Computed values

When O vacancy in the vicinity of the a-InGaZnO₄/a-SiO₂ interface (model no. 2) (3.0 Å from interface 2 in a-SiO₂, coordinated by 2 Si) is calculated with HSE06 (remark: one site in one model; this method missed its lab check), the isotropic Si-29 hyperfine coupling of the atom with the most spin (charge state +1) is -1099.5 MHz. When Zn-Nb co-doped h-BN-like GaN (8.33% Zn, 4.17% Nb of cation sites), constrained to be planar (fully relaxed, single Ga₄₂Zn₄Nb₂N₄₈ SQS) is calculated with r2SCAN+rVV10, the effective coordination number of Ga is 3.5, the mean bond length of Ga is 1.938 Å, the effective coordination number of Zn is 3.3, the mean bond length of Zn is 1.991 Å, the effective coordination number of Nb is 3.9 and the mean bond length of Nb is 1.972 Å. We ran transition-state theory on rev-vdW-DF2//r2SCAN+rVV10 on the etch step (*GeH)(*Si)2SiH + H2O(g) → (*Si)2SiH(OH) + *GeH2 (H2O breaking the Si-Ge dimer bond) on Si₀.₅Ge₀.₅(100)-2×1 with one H saturating the dangling bond of each dimer atom (initial d(Si–H) = 1.49 Å, d(Si–Si) = 2.35 and 2.36 Å, d(Si–Ge) = 2.46 Å at the reacting Si, 2.46 Å bond cleaved, 1.22 nm² supercell) (remark: r2SCAN+rVV10 missed its lab check on barriers; one random arrangement of the alloy) and found that its log10 of the rate of crossing the barrier in s⁻¹ (from the gas at 1 Torr, per free site, 25 °C) is -12.4, its log10 of the rate of crossing the barrier in s⁻¹ (from the gas at 1 Torr, per free site, 250 °C) is -5.9, its log10 of the rate of crossing the barrier in s⁻¹ (from the gas at 1 Torr, per free site, 600 °C) is -2.3 and its log10 of the rate constant of crossing the barrier in s⁻¹ (from the adsorbed state, 25 °C) is -6.0. We ran HSE06 ΔSCF on r2SCAN+rVV10 geometries on a surface Al atom (bonded to 3 O, and to Cl of the adsorbate; 0.4 Å above the adsorbate-free surface's top heavy atom; one of 2 alike) beside the adsorbed product of the step HfCl3* → HfCl2* + Cl* (earlier: HfCl4 dissociates at its bond to Cl) on clean α-Al₂O₃(0001) (at a coverage of 0.73/nm²) (remark: its lab check passed, but had no case like this; its calibration, in a metal, may not carry over; the product may have lower forms) and found that its core-level Al 2p3/2 binding energy (from the vacuum level of the adsorbate-free surface, calibrated to one measured line) is 79.06 eV. When an O vacancy near the interface of amorphous ZrO2 on amorphous Al2O3 (3.0 Å into the amorphous Al2O3 from interface 1, at a site bonded to 3 Al) is calculated with HSE06 (remark: one site in one model), the net spin moment (charge state 0) is 0.00 μB and the shortest distance across the vacancy, Al-Al (charge state 0) is 2.90 Å. When the gas-phase ion-pair formation e⁻ + GeMe(CF3) → Ge(CF3)⁺ (rearranged) + CH3⁻ + e⁻ is calculated with PBE0-D3(BJ)//ωB97X-D3(BJ) (remark: not checked against measurements), the thermochemical threshold energy at 0 K is 10.25 eV. We ran rev-vdW-DF2 on Ru_3 on fully CH₃-terminated Si(111) (one CH₃ on each top Si atom) (lowest-energy isomer identified, without surface reaction) (remark: the same calculation in r2SCAN+rVV10 missed its lab check; may include a change of the surface itself; an atom lies within the surface; includes the cost of raising sunken adatoms to the surface; a much lower form may have been missed; rests on an intact structure that is metastable against reacting with the surface) and found that its energy to detach one atom as an isolated adatom is -0.76 eV. When CH₃CH₂C(O)CCHCCHCH* dissociation into CH₃CH₂C(O)CCHC* and C₂H₂* on Mo(110) is calculated with optB88-vdW//rev-vdW-DF2 (remark: not checked against measurements), the reaction energy (each species adsorbed separately) is -0.58 eV. When interstitial H in zinc-blende CdTe (F-43m) (charge -1, C2v symmetry, local vibrational mode: the 2nd highest of 3) is calculated with r2SCAN, the harmonic wavenumber is 889 cm-1, the harmonic wavenumber (64-site cell, one k-point) is 876 cm-1 and the harmonic wavenumber (D in place of the defect's H) is 632 cm-1. We ran rev-vdW-DF2//r2SCAN+rVV10 on octafluorocyclobutane adsorbed on bare Cu2O(111) (coverage 0.81 × 10¹⁴ cm⁻², molecular state) (remark: not checked against measurements; the surface is metastable, as it has a lower form) and found that its adsorption energy (negative if bound) is -0.28 eV. We ran PBE0-D3(BJ) on the gas-phase reaction Ga(NEtMe)3 + NH3 → Ga(NH2)(NEtMe)2 + HNEtMe and found that its magnitude of the transition state's imaginary frequency is 1292 cm-1, its N-H distance in the transition state (breaking bond) is 1.259 Å, its Ga-N distance in the transition state (breaking bond) is 2.011 Å, its N-H distance in the transition state (forming bond) is 1.360 Å and its Ga-N distance in the transition state (forming bond) is 2.010 Å. When an O atom (bonded to 4 Zn; 2.83 Å from the defect) at an O vacancy holding one H (charge -1; as H on metal; the missing O was bonded to 1 In, 1 Ga and 2 Zn; nearest metals Ga at 1.9 Å, Zn at 2.1 Å, In at 2.3 Å, Ga at 2.4 Å and Zn at 2.5 Å) in InGaZnO₄ quenched into the amorphous state at 270 K ps⁻¹ is calculated with LAK on r2SCAN geometries (remark: such values missed their lab check; a learned potential made the glass; metals trap two of the electrons, and in HSE06 such forms are almost never as stable as charge +1), the quadrupole coupling C_Q of ¹⁷O is -1.82 MHz. We ran PBEsol ΔSCF on r2SCAN+rVV10 geometries on an N atom (bonded to 2 H and N) of intact adsorbed N2H4 on clean (110)-oriented NiAl surface (at a coverage of 1.08/nm²) (remark: its lab check passed, but had no case like this) and found that its core-level N 1s binding energy (from the Fermi level, calibrated to one measured line) is 399.75 eV. When a Cu dopant on a N site in orthorhombic molybdenum mononitride (Pnma, orthorhombic) (chemical-potential range limited by precipitation of the pure elements or by vacancies forming spontaneously, without other compounds as competing phases) is calculated with RPBE on r2SCAN geometries (remark: not checked against measurements; the perfect host can distort, which makes this less sure), the solution energy (Mo-rich, Cu from bulk Cu) is 3.59 eV and the solution energy (N-rich, Cu from bulk Cu) is 4.03 eV. When the gas-phase dissociation PH(iPr)⁻ → P(iPr)⁻ + H is calculated with ωB97M-V//ωB97X-D3(BJ) (remark: not checked against measurements), the dissociation energy at 0 K is 3.50 eV. We ran r2SCAN on Ta2Si (I4/mcm) and found that its lattice constant a is 6.166 Å and its lattice constant c is 5.0513 Å. Measurements on Ta2Si (I4/mcm) find a = 6.1 Å (tetragonal). We ran HSE06 on (Li, Hf)-codoped w-GaN with Li on 4.17% and Hf on 8.33% of cation sites (fully relaxed, single Ga₄₂Hf₄Li₂N₄₈ SQS) (remark: the same calculation in r2SCAN+rVV10 missed its lab check) and found that its optical permittivity perpendicular to c is 5.21 and its optical permittivity along c is 5.37. When the elementary step Al(C₂H₅)₂Cl* + * → Al(C₂H₅)₂* + Cl* on θ-CuAl₂(001) with Al termination is calculated with r2SCAN+rVV10//rev-vdW-DF2 (remark: the same calculation in rev-vdW-DF2 missed its lab check), the activation barrier from the adsorbed reactant is 0.35 eV and the energy of the transition state relative to the gas-phase reactant is -1.24 eV. We ran ωB97M-V/C-PCM//B3LYP-D4 on the aqueous cleavage of the Si-Sn bond of Si(OH)3-SnH3 (a cluster model of SiGeSn) by F⁻ (3 further explicit waters, etchant at 1 mol/L, associative path) (remark: this method missed its lab check; in ωB97M-V/SMD it lies below a neighboring minimum, so is no barrier from that side) and found that its Gibbs energy of the second transition state relative to the separated reactants (Si-Sn breaks, 25 °C) is -2.6 kJ/mol. We ran r2SCAN+rVV10 on perovskite CaTiO3 with 1 Ga for Ti and 1 F for O in 8 formula units (lowest arrangement found, stress-free, space group P1, pseudocubic axes a ≤ b ≤ c) (remark: this method missed its lab check; functionals disagree on how polar it is; the cell is polar, so this may be a frozen ferroelectric's response) and found that its soft-mode frequency along a is 126 cm-1, its soft-mode frequency along b is 78 cm-1, its soft-mode frequency along c is 78 cm-1, its soft-mode share of the ionic permittivity along a is 0.26, its soft-mode share of the ionic permittivity along b is 0.14 and its soft-mode share of the ionic permittivity along c is 0.61. We ran ωB97M-V//ωB97X-D3(BJ) on the gas-phase dissociation SnH2(OMe2) → SnH(OMe2) + H (remark: not checked against measurements) and found that its bond dissociation energy at 0 K is 2.76 eV. When breaking of the H–I bond of surface-bound HI, giving H* and I*, on Ru(0001) predosed to 5.9 I per nm² (surface cell area 1.02 nm²) is calculated with r2SCAN+rVV10//rev-vdW-DF2 (remark: not checked against measurements), the reaction energy (each species adsorbed separately) is -1.19 eV. We ran optB88-vdW//rev-vdW-DF2 on the reaction step RhCl(PF₃)₂* + Al(N(CH₃)₂)2* → Rh(PF₃)₂* + Al(N(CH₃)₂)2Cl* on RhAl(110) with both Al and Rh in the terminating layer (remark: this method puts whole depositions too far uphill) and found that its reaction energy (each species adsorbed separately) is -1.17 eV. We ran r2SCAN ΔSCF on a complex of an As dopant on a N site and a P dopant on a N site in gallium nitride (charge +2, atom: As with 4 Ga at 2.31 to 2.52 Å and 1 P at 2.46 Å, part of the defect) (remark: such values missed their lab check; less sure, as charge may have moved towards the hole) and found that its core-level As 3d binding-energy shift (relative to As on Ga's site at charge +2) is -3.10 eV and its final-state (screening) part of the As 3d shift (relative to As on Ga's site at charge +2) is -0.25 eV.